Dilute-limit B incorporation in monoclinic Zr4C3 [C2/m] was studied in r²SCAN, where its enthalpy of dissolution per B atom equals -1.27 eV, its dissolution energy of boron at saturation equals 0.21 eV and its misfit volume of B equals 3.6 Å3.